DFT results

compound  case  theory  remark  principal ¹³C hyperfine value (smallest in size) [MHz]  principal ¹³C hyperfine value (middle in size) [MHz]  principal ¹³C hyperfine value (largest in size) [MHz]  core-polarization part of the isotropic ¹³C hyperfine coupling [MHz]
monoclinic Ga2O3  lithium–carbon defect pair (Li_{i}–C_{O}), charge 0, spin 1/2, on the O site with 4 Ga at a mean 2.01 Å, about C1 symmetry, nucleus: C with 4 Ga at 1.92 to 2.23 Å and 1 Li at 2.17 Å, part of the defect and with the most spin  HSE06  this charge is never the stable one  -14.4  -15.1  163  -67.7
cubic diamond (C)  oxygen–nitrogen defect pair (O_{C}–N_{C}), charge 0, spin 1/2, about Cs symmetry, nucleus: C with 4 C at 1.53 to 1.55 Å, 2.33 Å from the atom with the most spin, mean of 2 alike  HSE06  -  41.6  41.9  54.7  -3.44
4H-SiC  gallium–boron defect pair (Ga_{Si}–B_{Si}), 4H polytype, charge -1, spin 1/2, on the hexagonal site of Si and the hexagonal site of Si, about C1 symmetry, nucleus: C with 1 B at 1.82 Å and 3 Si at 1.88 to 1.89 Å, 2.72 Å from the atom with the most spin  HSE06  -  32.3  32.4  66.9  -12.5